{"formula": "PdAuZn6", "sg": "P4/mmm", "xc": "DFT (r2SCAN)", "shear modulus [GPa]": 37.7, "Young's modulus [GPa]": 103, "Poisson ratio": 0.36, "calculated density [g/cm^3]": 10.1, "bulk modulus [GPa]": 125, "universal elastic anisotropy index": 1.7}
{"formula": "ZrFe3Ge2", "sg": "P63/mmc", "xc": "DFT (r2SCAN)", "zirconium 4d density of states at the Fermi energy per eV per zirconium atom": 0.65, "iron 3d density of states at the Fermi energy per eV per iron atom": 0.72, "germanium 4s density of states at the Fermi energy per eV per germanium atom": 0.024, "germanium 4p density of states at the Fermi energy per eV per germanium atom": 0.21}
{"formula": "Co2GaAl", "sg": "Fm-3m", "xc": "DFT (r2SCAN)", "C11 [GPa]": 294, "C12 [GPa]": 120, "C44 [GPa]": 144}
{"formula": "tetragonal LiPaAsO", "sg": "P4/nmm, #129", "xc": "DFT (r2SCAN)", "theoretical energy gap [eV]": 0.00}
{"formula": "TaAuZn2", "sg": "P4/mmm", "xc": "DFT (r2SCAN)", "closest Au–Zn contact distance [Å]": 2.75, "closest Ta–Zn contact distance [Å]": 2.82}
{"formula": "monoclinic Cu3(TeO3)2Cl2", "sg": "C2/m, #12", "xc": "r2SCAN+rVV10", "m*_DOS,h [m_e]": 3.3, "effective valence band density of states (300 K) [per cm³]": 1.5e+20, "spacing between the uppermost valence band and the next one of like spin [eV]": 0.01}
{"formula": "rhombohedral CaHf2Zn9", "sg": "R-3m, #166", "xc": "DFT (r2SCAN)", "calcium 3d density of states at the Fermi energy per eV per calcium atom": 0.54, "hafnium 5d density of states at the Fermi energy per eV per hafnium atom": 1.29, "zinc 3d density of states at the Fermi energy per eV per zinc atom": 0.012}
{"formula": "orthorhombic BiSc2TaO8", "sg": "Cmmm, #65", "xc": "r2SCAN with spin–orbit coupling", "spin-splitting energy ΔE (VB) [meV]": 0.00, "VB spin-splitting coefficient α [eV Å]": 0.00, "CB spin splitting [meV]": 0.00, "spin-splitting parameter α of the conduction band [eV Å]": 0.00}
{"formula": "orthorhombic TaMnNi", "sg": "Imma, #74", "xc": "DFT (r2SCAN)", "formation enthalpy [eV atom⁻¹]": -0.18}
{"formula": "triclinic Li2PaPuCl8", "sg": "P-1, #2", "xc": "r2SCAN+U", "protactinium 6d density of states at the Fermi energy per eV per protactinium atom": 0.096, "protactinium 5f density of states at the Fermi energy per eV per protactinium atom": 1.26, "plutonium 6d density of states at the Fermi energy per eV per plutonium atom": 0.10, "plutonium 5f density of states at the Fermi energy per eV per plutonium atom": 1.55, "chlorine 3p density of states at the Fermi energy per eV per chlorine atom": 0.009}
{"formula": "tetragonal Hf2NiRu", "sg": "P4/mmm, #123", "xc": "DFT (r2SCAN)", "ρλ along the worst axis [×10⁻¹⁶ Ω m²]": 20.3}
{"formula": "Y2MgAg3", "sg": "P-3m1", "xc": "DFT (r2SCAN)", "free-carrier plasma frequency [eV]": 3.45, "Fermi velocity vF (rms) [×10⁵ m/s]": 4.02, "resistivity–mean free path product (ρλ) [×10⁻¹⁶ Ω m²]": 18.2, "minimum plasma frequency [eV]": 3.38, "largest principal value of ωp [eV]": 3.58, "ρλ product along the best axis [×10⁻¹⁶ Ω m²]": 17.3}
{"formula": "triclinic C17H12ClNO5", "sg": "P-1, #2", "xc": "r2SCAN+rVV10 shifted to the HSE06 gap", "refractive index extrapolated to infinite wavelength": 1.79, "high-frequency relative permittivity": 3.21, "589 nm refractive index": 1.85, "birefringence Δn at long wavelengths": 0.316, "refractive-index anisotropy at 589 nm": 0.381, "Vd": 16}
{"formula": "tetragonal MgCoIn4", "sg": "I4/mcm, #140", "xc": "DFT (r2SCAN)", "cobalt 3d density of states at the Fermi energy per eV per cobalt atom": 1.04, "indium 5s density of states at the Fermi energy per eV per indium atom": 0.068, "indium 5p density of states at the Fermi energy per eV per indium atom": 0.38}
{"formula": "monoclinic MnPdTe4", "sg": "C2/m, #12", "xc": "r2SCAN+rVV10", "electronic density of states at the Fermi level N(EF) [per eV per atom]": 0.39}
{"formula": "triclinic C24H28Co2", "sg": "P-1, #2", "xc": "r2SCAN+rVV10", "C24 [GPa]": -0.8, "C25 [GPa]": 1.1, "C26 [GPa]": 0.9, "C34 [GPa]": 0.3, "C35 [GPa]": -0.9, "C36 [GPa]": -0.2}
{"formula": "ZrPd14Au", "sg": "P4/mmm", "xc": "DFT (r2SCAN)", "imaginary dielectric function ε2 (interband only) at 3 eV": 12, "imaginary dielectric function ε2 (interband only) at 5 eV": 6.0}
{"formula": "orthorhombic Hf3Nb2B6", "sg": "Cmmm, #65", "xc": "DFT (r2SCAN)", "shortest B–B distance [Å]": 1.85, "closest Nb–B contact distance [Å]": 2.40, "closest Hf–B contact distance [Å]": 2.48}
{"formula": "trigonal RbLiSeF6", "sg": "P312, #149", "xc": "DFT (r2SCAN)", "average Bader volume of Rb [Å3]": 27.0, "average Bader volume of Li [Å3]": 3.0, "average Bader volume of Se [Å3]": 9.6, "average Bader volume of F [Å3]": 16.3}
{"formula": "orthorhombic La3Zn8In3", "sg": "Immm, #71", "xc": "DFT (r2SCAN)", "imaginary dielectric function ε2 (interband only) at 3 eV": 10, "imaginary dielectric function ε2 (interband only) at 5 eV": 7.7}
{"formula": "tetragonal Y2IrPt3Ga4", "sg": "P-4m2, #115", "xc": "DFT (r2SCAN)", "imaginary dielectric function ε2 (interband only) at 3 eV": 9.2, "imaginary dielectric function ε2 (interband only) at 5 eV": 6.7}
{"formula": "ScZr4P5", "sg": "I4/mmm", "xc": "DFT (r2SCAN)", "volume-normalised absorption cross-section of a small spherical particle in water over 400–700 nm [μm²/μm³]": 18, "volume-normalised absorption cross-section of a small spherical particle in water over 700–1350 nm [μm²/μm³]": 11}
{"formula": "cubic Mn3Fe2Ge3O12", "sg": "Ia-3d, #230", "xc": "r2SCAN+U", "C11 [GPa]": 229, "C12 [GPa]": 103, "C44 [GPa]": 55.3}
{"formula": "Y2NbFeSi2", "sg": "P-4m2", "xc": "DFT (r2SCAN)", "total magnetic moment per atom [μB/atom]": 0.35}
{"formula": "monoclinic La6RhCl11", "sg": "C2/m, #12", "xc": "r2SCAN+rVV10", "closest La–Rh contact distance [Å]": 2.53, "closest La–Cl contact distance [Å]": 2.89}
{"formula": "orthorhombic ScNiIn2", "sg": "Cmcm, #63", "xc": "DFT (r2SCAN)", "imaginary dielectric function ε2 (interband only) at 3 eV": 15, "imaginary dielectric function ε2 (interband only) at 5 eV": 9.9}
{"formula": "C17H15NNiO5S", "sg": "P-1", "xc": "r2SCAN+rVV10", "closest H–C contact distance [Å]": 1.08, "closest C–O contact distance [Å]": 1.25, "closest N–C contact distance [Å]": 1.33, "shortest C–C distance [Å]": 1.38, "closest C–S contact distance [Å]": 1.77, "closest Ni–O contact distance [Å]": 1.97}
{"formula": "orthorhombic Pt2Zn", "sg": "Pnma, #62", "xc": "DFT (r2SCAN)", "closest Pt–Zn contact distance [Å]": 2.64}
{"formula": "MgCu4Sn-type YMgNi4", "xc": "DFT (r2SCAN)", "volume-normalised absorption cross-section of a small spherical particle in water over 400–700 nm [μm²/μm³]": 22, "volume-normalised absorption cross-section of a small spherical particle in water over 700–1350 nm [μm²/μm³]": 4.0}
{"formula": "orthorhombic K2CaCuCl5", "sg": "Cmc2_1, #36", "xc": "r2SCAN+rVV10 shifted to the HSE06 gap", "optical absorption edge at 1 μm⁻¹ (direct transitions only) [eV]": 4.20, "theoretical absorption threshold measured from the band-gap energy [eV]": 0.06, "optical absorption edge at 10 μm⁻¹ (direct transitions only) [eV]": 5.97, "direct-transition absorption coefficient α(589 nm) [per μm]": 0.00, "ideal solar cell efficiency η (thickness L = 0.5 μm, direct absorption) [%]": 0.0}
{"formula": "Ca7IrN6", "sg": "Ibam", "xc": "r2SCAN shifted to the HSE06 gap", "refractive index extrapolated to infinite wavelength": 2.88, "high-frequency relative permittivity": 8.32, "589 nm refractive index": 2.26, "birefringence Δn at long wavelengths": 0.767, "refractive-index anisotropy at 589 nm": 0.773, "optical absorption edge at 1 μm⁻¹ (direct transitions only) [eV]": 1.27}
{"formula": "Rb6NiSi2O8", "sg": "P-1", "xc": "r2SCAN+U", "number of electrons in occupied 4p states per Rb atom": 6.0, "occupied Rb 4p band center relative to the valence band maximum [eV]": -10.31, "number of electrons in occupied 3d states per Ni atom": 8.5, "occupied Ni 3d band center relative to the valence band maximum [eV]": -1.23, "number of electrons in occupied 3p states per Si atom": 0.9, "occupied Si 3p band center relative to the valence band maximum [eV]": -3.84}